According to r2SCAN+rVV10, (001)-oriented polar orthorhombic Hf₀.₅Zr₀.₅O₂ (space group Pca2_1) between short-circuited (110)-oriented silver electrodes (8 cation monolayers, chemically ordered alloy, epitaxially strained fcc Ag, ideal abrupt monodomain, nonpolar reference cubic fluorite, at the interface carrying the negative polarization bound charge) (remark: not checked against measurements; the electrode is strained by up to 6.8%; an electrode reconstructed; the film reconstructed here) has an areal density of contacts from the film's O to the electrode's Ag of 8.8 per nm², a shortest length of contacts from the film's O to the electrode's Ag of 2.18 Å, a mean length of contacts from the film's O to the electrode's Ag of 2.28 Å, an areal density of contacts from the film's Zr to the electrode's Ag of 5.0 per nm², a shortest length of contacts from the film's Zr to the electrode's Ag of 3.12 Å and a mean length of contacts from the film's Zr to the electrode's Ag of 3.49 Å.